Computed values

We ran r²SCAN+rVV10 on NH2 adsorbed on Si0.5Ge0.5(100) terminated by OH at every dimer Si and H at every dimer Ge, on alternating sides of the row (0.82 intact molecules per nm²) (remark: one random arrangement of the alloy; at best metastable, as a reacted form is lower in r2SCAN+rVV10; a bond of the surface opens) and found that its d_min(N_ads-Si_surf) is 1.72 Å and its largest Δr(N–H) upon adsorption is -0.015 Å. We ran rev-vdW-DF2 on NO adsorbed on Si-terminated ZrSi2(021) (axes c < a < b) (remark: the surface itself rearranges) and found that its d_min(N–Si), adsorbate N to surface Si is 1.82 Å, its d_min(N–Zr), adsorbate N to surface Zr is 2.26 Å, its d_min(O–Si), adsorbate O to surface Si is 1.78 Å, its d_min(O–Zr), adsorbate O to surface Zr is 2.29 Å and its adsorbate N–O bond length is 1.55 Å. When atomic N on the Cl-terminated Si(111) surface, with every outermost Si atom capped by one Cl (adsorbate density 0.87 nm^-2) is calculated with r²SCAN+rVV10 (remark: a bond of the surface opens), the d_min(N_ads-Si_surf) is 1.71 Å. When SiI2N(C(CH3)(NCH3))(CH3) adsorbed on Si-terminated MnP-type RhSi(011) (axes b < a < c) is calculated with rev-vdW-DF2 (remark: some starts fell apart, so it may be short-lived), the d_min(N–Si), adsorbate N to surface Si is 1.88 Å, the d_min(Si–Rh), adsorbate Si to surface Rh is 2.38 Å, the d_min(I–Rh), adsorbate I to surface Rh is 3.04 Å, the d_min(I–Si), adsorbate I to surface Si is 2.73 Å, the length of the longest C-N bond within the adsorbed species is 1.47 Å and the intra-adsorbate C–C bond length is 1.50 Å. We ran rev-vdW-DF2 on SiN adspecies on the Si termination of Mo3Si(110) and found that its d_min(N–Si), adsorbate N to surface Si is 1.74 Å, its d_min(N–Mo), adsorbate N to surface Mo is 2.15 Å, its shortest bond from adsorbate Si to surface Si is 2.45 Å, its d_min(Si–Mo), adsorbate Si to surface Mo is 2.83 Å and its adsorbate N–Si bond length is 1.78 Å. When SiH2N(CH3)2 on the Ni/Si-terminated NiSi(010) surface (b < a < c setting) is calculated with rev-vdW-DF2, the d_min(N–Si), adsorbate N to surface Si is 1.96 Å, the d_min(Si–Ni), adsorbate Si to surface Ni is 2.32 Å, the shortest bond from adsorbate Si to surface Si is 2.40 Å, the d_min(H–Ni), adsorbate H to surface Ni is 1.59 Å, the length of the longest C-N bond within the adsorbed species is 1.50 Å and the adsorbate N–Si bond length is 1.92 Å. We ran rev-vdW-DF2 on SiFN(CH3)2 adspecies on the Si termination of C54 TiSi2(111) and found that its d_min(N–Si), adsorbate N to surface Si is 2.06 Å, its d_min(Si–Ti), adsorbate Si to surface Ti is 2.41 Å, its shortest bond from adsorbate Si to surface Si is 2.51 Å, its length of the longest C-N bond within the adsorbed species is 1.49 Å, its adsorbate N–Si bond length is 1.85 Å and its adsorbate Si–F bond length is 1.63 Å. We ran r²SCAN+rVV10 on atomic N adsorbed on α-cristobalite SiO2(101) with 4.9 single silanols per nm² (adsorbate density 0.61 nm^-2) (remark: at best metastable, as a reacted form is lower in r2SCAN+rVV10; a bond of the surface opens) and found that its d_min(N_ads-Si_surf) is 1.76 Å and its d_min(N_ads-O_surf) is 1.39 Å.